The (010) surface plane of CoFe$_2$Se$_4$ (space group #12) (6.9-Å-thick slab) was studied in DFT-PBEsol, where its average nearest-neighbor distance equals 2.260 Å, its slab thickness d between the centres of the outermost atoms equals 5.449 Å and its minimum distance between any two atoms equals 2.205 Å.
Within DFT-r2SCAN, the (11$\bar{2}$0) surface plane of ScPbIO$_6$ (space group #149) (5.4-Å-thick slab) is found to have an average nearest-neighbor distance of 1.872 Å, a slab thickness d between the centres of the outermost atoms of 5.158 Å and a minimum distance between any two atoms of 1.773 Å.
Within DFT-HSE06, the (100) surface plane of CsCdInP$_2$ (space group #12) (13.7-Å-thick slab) is found to have an average nearest-neighbor distance of 2.767 Å, a slab thickness d between the centres of the outermost atoms of 11.15 Å and a minimum distance between any two atoms of 2.534 Å.
The (110) surface plane of CsCl-type YbIr (11.6-Å-thick slab) was studied in DFT-r2SCAN, where its average nearest-neighbor distance equals 2.850 Å, its slab thickness d between the centres of the outermost atoms equals 9.709 Å and its minimum distance between any two atoms equals 2.763 Å.
Within DFT-HSE06, the (100) surface plane of CuIrS$_2$ (space group #10) (5.9-Å-thick slab) is found to have an average nearest-neighbor distance of 2.362 Å, a slab thickness d between the centres of the outermost atoms of 5.052 Å and a minimum distance between any two atoms of 2.321 Å.
The (110) surface of La3CuO6 (space group P2/m) (6.3 Å film) was studied in DFT-HSE06, where its average nearest-neighbor distance equals 2.069 Å, its slab thickness d between the centres of the outermost atoms equals 4.873 Å and its minimum distance between any two atoms equals 1.820 Å.
The (11$\bar{2}$0) surface plane of BaLa$_2$Co (space group #160) (6.1-Å-thick slab) was studied in DFT-PBEsol, where its average nearest-neighbor distance equals 2.709 Å, its slab thickness d between the centres of the outermost atoms equals 7.300 Å and its minimum distance between any two atoms equals 2.359 Å.
The (11$\bar{2}$0) surface plane of TaNiSi (space group #166) (5.8-Å-thick slab) was studied in DFT-r2SCAN, where its average nearest-neighbor distance equals 2.348 Å, its slab thickness d between the centres of the outermost atoms equals 3.865 Å and its minimum distance between any two atoms equals 2.271 Å.